Calculated properties

SiO2(101) (α-cristobalite, single SiOH: 4.9 nm⁻²), Sb atom (in C2H6OSSb; bonded to O and S, and to O of the surface) of the adsorbed product of the step O-Sb(OEt)2* + H2S → O-Sb(OEt)(SH)* + EtOH (earlier: Sb(OEt)3 binds at O-H and loses OEt as EtOH), at a coverage of 0.61/nm² / PBEsol ΔSCF on r2SCAN+rVV10 geometries (remark: its lab check passed, but had no case like this; its calibration, in a metal, may not carry over; the product may have lower forms; less sure, as electrons probably drifted into a level that the hole pulls down) / Sb 3d5/2 core-level binding energy (CLBE, from the surface's pre-adsorption vacuum level, aligned to one measured peak): 536.13 eV